{"compound": "anticotunnite Li₂O", "method": "DFT-r2SCAN", "crystallographic density Dx [g/cm³]": 2.19, "energy relative to competing phases [meV per atom]": 89, "cohesive energy [eV atom⁻¹]": 3.89, "measured": "Li2O (CaF2 type, Fm-3m): density = 2.013 g/cm³; Li2O (Fm-3m): cohesive energy = 279.7 kcal/mol (experimental atomization energy per formula unit)"}
{"compound": "NaLaSn₂(P₂S₆)₂", "space_group": "P1", "method": "DFT-r2SCAN", "crystallographic density Dx [g/cm³]": 3.25, "energy relative to competing phases [meV per atom]": 7, "cohesive energy [eV atom⁻¹]": 3.80}
{"compound": "MgHfV₂N₄", "space_group": "P-3m1", "method": "DFT-r2SCAN", "crystallographic density Dx [g/cm³]": 7.76, "energy relative to competing phases [meV per atom]": 207, "cohesive energy [eV atom⁻¹]": 5.88}
{"compound": "LiTi₃N₄", "space_group": "Cmmm", "method": "DFT-r2SCAN", "crystallographic density Dx [g/cm³]": 4.63, "energy relative to competing phases [meV per atom]": 17, "cohesive energy [eV atom⁻¹]": 6.07, "density of states at the Fermi energy [per eV per atom]": 0.18}
{"compound": "TiRe₄N₃", "space_group": "P6₃/mmc", "method": "DFT-r2SCAN", "crystallographic density Dx [g/cm³]": 15.84, "energy relative to competing phases [meV per atom]": 73, "cohesive energy [eV atom⁻¹]": 6.65, "density of states at the Fermi energy [per eV per atom]": 0.25}
{"compound": "CrVO₂(OH)₂", "space_group": "P2₁/c", "method": "r²SCAN+rVV10", "crystallographic density Dx [g/cm³]": 4.47, "energy relative to competing phases [meV per atom]": 8, "cohesive energy [eV atom⁻¹]": 5.13}
{"compound": "Mo₂MnB₂", "space_group": "P4/mbm", "method": "DFT-r2SCAN", "crystallographic density Dx [g/cm³]": 8.36, "energy relative to competing phases [meV per atom]": -64, "cohesive energy [eV atom⁻¹]": 5.86, "density of states at the Fermi energy [per eV per atom]": 0.33}
{"compound": "rhombohedral PbZrO₃", "space_group": "R3m", "method": "r²SCAN+rVV10", "crystallographic density Dx [g/cm³]": 7.89, "cohesive energy [eV atom⁻¹]": 6.29, "measured": "PbZrO3 (Pbam): density = 8.3 g/cm³"}
{"compound": "KMo3Te3", "space_group": "P63/m", "method": "r²SCAN+rVV10", "crystallographic density Dx [g/cm³]": 6.39, "energy relative to competing phases [meV per atom]": -78, "cohesive energy [eV atom⁻¹]": 4.35}
{"compound": "Y₃Zr₉Pt₉Au₃Sb₁₄As₂", "space_group": "R3", "method": "DFT-r2SCAN", "crystallographic density Dx [g/cm³]": 10.19, "cohesive energy [eV atom⁻¹]": 5.05}
{"compound": "BeGeAs2", "space_group": "I-42d", "method": "r²SCAN+rVV10", "crystallographic density Dx [g/cm³]": 4.91, "energy relative to competing phases [meV per atom]": -66, "cohesive energy [eV atom⁻¹]": 3.76}
{"compound": "Sm5TaMoO12", "space_group": "C2", "method": "DFT-r2SCAN", "crystallographic density Dx [g/cm³]": 7.51, "energy relative to competing phases [meV per atom]": 25}
{"compound": "Li₂In₃AlGe₂Sb₂", "space_group": "C2", "method": "DFT-r2SCAN", "crystallographic density Dx [g/cm³]": 5.04, "energy relative to competing phases [meV per atom]": 31, "cohesive energy [eV atom⁻¹]": 2.95}
{"compound": "MgGa4Se7", "space_group": "Imm2", "method": "DFT-r2SCAN", "crystallographic density Dx [g/cm³]": 4.62, "energy relative to competing phases [meV per atom]": 39, "cohesive energy [eV atom⁻¹]": 3.37}
{"compound": "K₂BaPdV₂O₈", "space_group": "P-1", "method": "r²SCAN+rVV10", "crystallographic density Dx [g/cm³]": 4.23, "energy relative to competing phases [meV per atom]": 19, "cohesive energy [eV atom⁻¹]": 5.37}
{"compound": "MgZnSe₂", "space_group": "Pmn2₁", "method": "r²SCAN+rVV10", "crystallographic density Dx [g/cm³]": 4.25, "energy relative to competing phases [meV per atom]": 25, "cohesive energy [eV atom⁻¹]": 3.35}
{"compound": "BaBi₆O", "space_group": "R-3m", "method": "DFT-r2SCAN", "crystallographic density Dx [g/cm³]": 8.44, "cohesive energy [eV atom⁻¹]": 2.97, "density of states at the Fermi energy [per eV per atom]": 0.146}
{"compound": "Mg₅ZrTa₂N₈", "space_group": "C2/m", "method": "DFT-r2SCAN", "crystallographic density Dx [g/cm³]": 6.69, "energy relative to competing phases [meV per atom]": 36, "cohesive energy [eV atom⁻¹]": 5.64}
{"compound": "Zn₃AlSbTe₃", "space_group": "Pmn2₁", "method": "DFT-r2SCAN", "crystallographic density Dx [g/cm³]": 5.25, "energy relative to competing phases [meV per atom]": 5, "cohesive energy [eV atom⁻¹]": 2.66}
{"compound": "Sr₂AlRhO₆", "space_group": "Cm", "method": "DFT-r2SCAN", "crystallographic density Dx [g/cm³]": 5.65, "energy relative to competing phases [meV per atom]": 13, "cohesive energy [eV atom⁻¹]": 5.38, "density of states at the Fermi energy [per eV per atom]": 0.26}
{"compound": "MgGa₂Te₄", "space_group": "I-4", "method": "r²SCAN+rVV10", "crystallographic density Dx [g/cm³]": 5.01, "energy relative to competing phases [meV per atom]": -5, "cohesive energy [eV atom⁻¹]": 3.13}
{"compound": "Zn₄In₂As₃I₅", "space_group": "Pmm2", "method": "DFT-r2SCAN", "crystallographic density Dx [g/cm³]": 5.07, "energy relative to competing phases [meV per atom]": 29, "cohesive energy [eV atom⁻¹]": 2.33}
{"compound": "CsCl-type MgTl", "method": "DFT-r2SCAN", "crystallographic density Dx [g/cm³]": 7.93, "energy relative to competing phases [meV per atom]": 12, "cohesive energy [eV atom⁻¹]": 1.93, "density of states at the Fermi energy [per eV per atom]": 0.34}
{"compound": "Ti₂Pt₂AlSb", "space_group": "I-42d", "method": "DFT-PBEsol", "crystallographic density Dx [g/cm³]": 9.48, "energy relative to competing phases [meV per atom]": -26}